Simulation summary

We ran r²SCAN on Ca1 Cu2 S2 (#164) and found that its in-plane (ab) hole effective mass is 0.69 m0 and its hole mass parallel to the c-axis is 1.4 m0. We ran r²SCAN on Cd1 Cu1 F6 Li1 (#163) and found that its in-plane (ab) hole effective mass is 6.5 m0 and its hole mass parallel to the c-axis is 6.1 m0. We ran r²SCAN+rVV10 on BaHoAgSe3 (Cmcm) and found that its hole effective mass along [100] is 0.36 m0, its hole mass parallel to the c-axis is 0.92 m0 and its effective mass of holes in the b direction is 1.1 m0. When γ-K$_{2}$CO$_{3}$ is calculated with r²SCAN, the effective hole mass along a direction 3° from the a axis is 4.4 m0 and the effective mass of holes in the b direction is 6.3 m0.